DFT results

gaseous tetrachlorooxotungsten (WOCl4), W atom (bonded to O and 4 Cl), isolated, in vacuum
functional: r²SCAN+rVV10
W–O bond length: 1.67 angstrom
W–Cl bond length: 2.29 angstrom